diamond cubic Si, interstitial H atom complexed with a single vacancy (H_i–v_Si), charge 0, Cs symmetry, atom: the defect's H, with 1 Si as neighbours by DFT (r2SCAN) → on-site force constant (stiffest axis, with all other atoms held) 16.7 eV/Å², on-site force constant (middle axis, with all other atoms held) 1.26 eV/Å², on-site force constant (softest axis, with all other atoms held) 1.14 eV/Å², harmonic zero-point energy with H less that with D 58 meV
m-HfO2, interstitial H atom complexed with Y substituting for Hf (H_i–Y_Hf), charge 0, C1 symmetry, atom: the defect's H, with 1 O, 1 Hf and 1 Y as neighbours by DFT (r2SCAN) → on-site force constant (stiffest axis, with all other atoms held) 43.4 eV/Å², on-site force constant (middle axis, with all other atoms held) 2.80 eV/Å², on-site force constant (softest axis, with all other atoms held) 2.01 eV/Å², harmonic zero-point energy with H less that with D 89 meV